Formula & Symmetry & System & Functional & Remark & Result \\
\hline
YPd6Sb & P4/mmm & +1.2% uniaxial strain along [001] & PET-MAD-S 1.6 (machine-learned potential) & - & volume 16.8 Å³ per atom \\
rhombohedral Mg2Zn5S7 & R3m & - & r2SCAN & - & elastic Debye temperature 355.2 K \\
rhombohedral Ag2Cu2Zn & R-3m & - & HSE06 & - & volume 14.9 Å³ per atom \\
monoclinic WTi3S7Te & Pm & - & SevenNet-0 (machine-learned potential) & doubtful: it includes the strain energy of another functional's geometry & formation energy -1.06 eV per atom \\
cubic MnHg3Se4 & P-43m & opposite spins on successive (111) layers & PBEsol & - & largest spin moment on one atom 4.123 μB; energy relative to the ferromagnetic start -10.82 meV per Mn atom \\
monoclinic MnWO4 (manganese tungstate) & P2/c & - & r2SCAN & doubtful & calculated band gap 1.36 eV \\
C10H8I2N2Ni & C2/c & - & HSE06 & - & calculated smallest direct gap 2.363 eV; hole mass (harmonic mean over directions) 2.439 m_e \\
orthorhombic LaScPtPdZn4 & Amm2 & - & HSE06 & doubtful: it relaxed to a cell whose proportions differ from the given one's by over 8% & density of states within about 0.2 eV of the Fermi level 0.357 states/eV per atom \\